Simulation summary

crystal; system; theory; result
second intermediate in the aqueous cleavage of the Si-O bond of Si-OH at a corner of the cube Si8O12, whose other corners bear H (a cluster model of SiO2) by HF; "3 further explicit waters, etchant at 1 mol/L, associative path; at this point: adduct"; B3LYP-D4/C-PCM; "Si-O distance (bond to the leaving group) 1.967 Å; Si-F distance (new bond) 1.627 Å; angle between the new bond and the bond to the leaving group 82 degrees"
the second transition state in the aqueous cleavage of the Si-O bond of Si(OH)3-OSi(CH3)3 (a cluster model of a silylated oxide or low-k film) by OH⁻; "3 further explicit waters, etchant at 1 mol/L, associative path; at this point: Si-O breaks"; B3LYP-D4/C-PCM; "Si-O distance (bond to the leaving group) 2.268 Å; magnitude of the imaginary frequency 175 cm-1"
first transition state in the aqueous cleavage of the Si-O bond of Si(OH)2-O in the ring Si(OH)2O(SiH2O)3 (a cluster model of SiO2) by H2PO4⁻; "3 further explicit waters, etchant at 1 mol/L, associative path; at this point: Si-O forms"; B3LYP-D4/C-PCM; "Si-O distance (bond to the leaving group) 1.647 Å; magnitude of the imaginary frequency 120 cm-1; Si-O distance (forming bond) 2.253 Å; angle between the forming bond and the bond to the leaving group 81 degrees"
second intermediate in the aqueous cleavage of the Si-O bond of Si-OH at a corner of the cube Si8O12, whose other corners bear H (a cluster model of SiO2) by water; "3 further explicit waters, in pure water, associative path; at this point: adduct"; B3LYP-D4/C-PCM; Si-O distance (bond to the leaving group) 1.681 Å
third transition state in the aqueous cleavage of the Si-O bond of SiF3-OSi(OH)3 (a cluster model of SiO2) by water (helped by F⁻); "3 further explicit waters, etchant at 1 mol/L, associative path; at this point: H transfer"; B3LYP-D4/C-PCM; "Si-O distance (bond to the leaving group) 1.835 Å; magnitude of the imaginary frequency 546 cm-1"
the first intermediate in the aqueous cleavage of the Si-O bond of Si-OH at a corner of the cage Si4O6, whose other corners bear H (a cluster model of SiO2) by water; "3 further explicit waters, in pure water, associative path; at this point: adduct"; B3LYP-D4/C-PCM; Si-O distance (bond to the leaving group) 1.652 Å
the intermediate in the aqueous cleavage of the Si-O bond of Si(OSiH3)F2-OSiH3 (a cluster model of SiO2) by OH⁻; "1 further explicit water, etchant at 1 mol/L, associative path; at this point: adduct"; B3LYP-D4/C-PCM; Si-O distance (bond to the leaving group) 1.681 Å
the third transition state in the aqueous cleavage of the Si-O bond of Si(OH)3-OH by water (helped by NH3); "3 further explicit waters, etchant at 1 mol/L, associative path; at this point: H transfer"; B3LYP-D4/C-PCM; "Si-O distance (bond to the leaving group) 1.843 Å; magnitude of the imaginary frequency 587 cm-1"
SiO2 cluster model Si(OH)3-OSiH3 in the intermediate state of its Si–O bond-breaking reaction with HF2⁻ in water; "6 further explicit waters, etchant at 1 mol/L, associative path; at this point: adduct"; B3LYP-D4/C-PCM; "Si-O distance (bond to the leaving group) 1.763 Å; Si-F distance (new bond) 1.722 Å; angle between the new bond and the bond to the leaving group 178 degrees"
intermediate 1 in the scission of the Si-O bond of SiO2 (cluster model Si(OH)2F-OSi(OH)3) by H3PO4 in an aqueous medium; "1 further explicit water, etchant at 1 mol/L, associative path; at this point: adduct"; B3LYP-D4/C-PCM; Si-O distance (bond to the leaving group) 1.661 Å
the second intermediate in the aqueous cleavage of the Si-O bond of Si(OH)F2-OSiH3 (a cluster model of SiO2) by H3PO4; "2 further explicit waters, etchant at 1 mol/L, associative path; at this point: adduct"; B3LYP-D4/C-PCM; Si-O distance (bond to the leaving group) 1.871 Å
the first transition state in the aqueous cleavage of the Si-O bond of Si-OH at a corner of the cage Si4O6, whose other corners bear H (a cluster model of SiO2) by acid hydrolysis with H3O⁺; "3 further explicit waters, etchant at 1 mol/L, associative path; at this point: Si-O forms"; B3LYP-D4/C-PCM; "Si-O distance (bond to the leaving group) 1.614 Å; magnitude of the imaginary frequency 97 cm-1; Si-O distance (forming bond) 2.503 Å; angle between the forming bond and the bond to the leaving group 76 degrees"